Calculated properties

rev-vdW-DF2 run on SiI3CH3 adsorbed on Si-terminated TaSi2(10-12) finished: d_min(I–Ta), adsorbate I to surface Ta = 3.09 Å, C-H bond length of the adsorbed species = 1.10 Å, C-Si bond length of the adsorbed species = 1.87 Å, longest intra-adsorbate Si-I bond length = 2.54 Å
r²SCAN+rVV10 run on SiH₂I₂ on the bare Ta-terminated θ-TaN(0001) surface, coverage 1.12 per nm², reacted: split into SiH2 (on Ta) and 2 × I (on Ta), 2 I-Si bonds opened (remark: the surface is metastable, as it has a lower form) finished: d_min(I_ads-Ta_surf) = 2.81 Å, d_min(Si_ads-Ta_surf) = 2.50 Å, d_min(H_ads-Ta_surf) = 1.90 Å